Task: estimate the GGA-PBE result for Ta2O5 (space group Pmmn, No. 59) (remark: doubtful: it includes the strain energy of another functional's geometry).
Answer: total-energy difference E − E_Pmm2 -44.36 meV per atom

Task: estimate the SevenNet-l3i5 (machine-learned potential) result for Pb2ZrTiO6 (space group R3m, No. 160).
Answer: total-energy difference E − E_Pmm2 4.83 meV per atom

Q: What does PET-MAD-S 1.6 (machine-learned potential) give for Pb4SSe3 (space group P4/mmm, No. 123) (remark: doubtful: it includes the strain energy of another functional's geometry)?
A: The total-energy difference E − E_Pmm2 is 0.03 meV per atom.

Q: What does SevenNet-l3i5 (machine-learned potential) give for Pb2SnTiO6 (space group R3m)?
A: The total-energy difference E − E_Pmm2 is 8.45 meV per atom.

Task: estimate the rigid-ion Morse (force field) result for Sr2ZrTiO6 (space group I4/m, No. 87) (remark: doubtful).
Answer: total-energy difference E − E_Pmm2 -23.54 meV per atom

Q: What does PET-MAD-S 1.6 (machine-learned potential) give for TiMo (space group Cmmm)?
A: The total-energy difference E − E_Pmm2 is 10.23 meV per atom.

Task: estimate the SCAN result for BaSrZr2O6 (space group Cmmm) (remark: doubtful: it includes the strain energy of another functional's geometry).
Answer: total-energy difference E − E_Pmm2 -3.25 meV per atom